First-principles data

1. a-InGaZnO4 cooled at a rate of 3 × 10¹² K/s, O atom (bonded to 2 In and 2 Zn; 2.86 Å from the defect) at an O vacancy holding one H (charge -1; as H on metal; the missing O was bonded to 2 In, 1 Ga and 1 Zn; nearest metals In at 1.3 Å, In at 2.1 Å, Ga at 2.3 Å, Zn at 2.7 Å and Ga at 3.4 Å): r2SCAN meta-GGA (remark: not checked against measurements; a learned potential made the glass; metals trap two of the electrons, and in HSE06 such forms are almost never as stable as charge +1; without the cell's charged background, about 0.2 eV higher per unit of positive charge; with the core hole its sign may differ) initial-state ΔBE(O 1s) vs. the O mean in the defect-free film -0.47 eV, initial-state oxygen 1s core-electron binding energy minus that of the same atom without the defect 0.01 eV